Simulation summary

DFT-PBEsol gives rhombohedral ZnSiS3 (R-3, rhombohedral) a shear modulus (Hill average) of 21.76 GPa, a Young's modulus (Hill average) of 56.29 GPa, an elastic constant C11 of 192.5 GPa, an elastic constant C12 of 72.63 GPa and an elastic constant C13 of 10.20 GPa. DFT-PBEsol predicts that monoclinic CdHg3SSe3 (Pm, monoclinic) has a shear modulus (Hill average) of 14.27 GPa, a Young's modulus (Hill average) of 39.28 GPa, a highest zone-centre vibration of the computed cell of 257.1 cm⁻¹, an energy of mixing from Cd4SSe3 and Hg4SSe3 in the Pm structure of 2.235 meV/atom, a Poisson's ratio (Hill average) of 0.377 and a longitudinal speed of sound in a polycrystal of 3.133 km/s. MACE-MPA-0 (machine-learned potential) predicts that Sc2In3N5 (Imm2) has a shear modulus (Hill average) of 41.85 GPa, a Young's modulus (Hill average) of 112.0 GPa, a Poisson's ratio (Hill average) of 0.338, a longitudinal speed of sound in a polycrystal of 5.634 km/s, a transverse speed of sound in a polycrystal of 2.788 km/s and an elastic Debye temperature of 373.2 K. PET-OMAD-S (machine-learned potential) gives monoclinic MgZn4Al2 (C2/m, monoclinic) a shear modulus (Hill average) of 23.83 GPa, a Young's modulus (Hill average) of 64.34 GPa, a Poisson's ratio (Hill average) of 0.350, a longitudinal speed of sound in a polycrystal of 4.525 km/s, a transverse speed of sound in a polycrystal of 2.174 km/s and an elastic Debye temperature of 288.9 K. In the lab, SiC (4H, P63mc) at ambient pressure shows a C13 of 52 GPa (300 K). In the lab, SiC (hexagonal (4H, 6H), P63mc) at ambient pressure shows a C11 of 502 GPa (single crystal, one value given for both 4H and 6H), a C12 of 95 GPa (single crystal, one value given for both 4H and 6H) and a C33 of 565 GPa (single crystal, one value given for both 4H and 6H). In the lab, SiC (mixed 4H and 6H, P63mc) at ambient pressure shows a Young's modulus of 440 GPa (ceramic, 1 wt% C added, 0.22 wt% O in powder, mainly 6H). In the lab, SiC (phase not stated) at ambient pressure shows a shear modulus of 169 GPa (296 K, listed among synthetic fibers). PET-OMAD-S (machine-learned potential) predicts that 4H-SiC (external pressure of 5 GPa) has a shear modulus (Hill average) of 179.9 GPa, a Young's modulus (Hill average) of 429.4 GPa, an elastic constant C11 of 500.4 GPa, an elastic constant C12 of 132.3 GPa, an elastic constant C13 of 67.99 GPa and an elastic constant C33 of 562.9 GPa. PET-OMat-S (machine-learned potential) predicts that trigonal BaPtSeO6 (P312, trigonal) has a shear modulus (Hill average) of 41.17 GPa, a Young's modulus (Hill average) of 108.3 GPa, an elastic constant C11 of 195.9 GPa, an elastic constant C12 of 97.38 GPa, an elastic constant C13 of 52.92 GPa and an elastic constant C33 of 121.9 GPa. Experimentally, ScAlO3 (perovskite, Pnma) has a shear modulus of 140 GPa (isotropic aggregate). PET-OMAD-S (machine-learned potential) gives rhombohedral ScAlO3 (R3c, rhombohedral) a shear modulus (Hill average) of 99.55 GPa, a Young's modulus (Hill average) of 253.2 GPa, an elastic constant C11 of 371.5 GPa, an elastic constant C12 of 173.4 GPa, an elastic constant C13 of 100.5 GPa and an elastic constant C33 of 240.1 GPa. MACE-MPA-0 (machine-learned potential) gives orthorhombic CrNi5 (Cmmm, orthorhombic) a shear modulus (Hill average) of 106.0 GPa, a Young's modulus (Hill average) of 271.7 GPa, a Poisson's ratio (Hill average) of 0.282, a longitudinal speed of sound in a polycrystal of 6.354 km/s, a transverse speed of sound in a polycrystal of 3.501 km/s and an elastic Debye temperature of 521.4 K.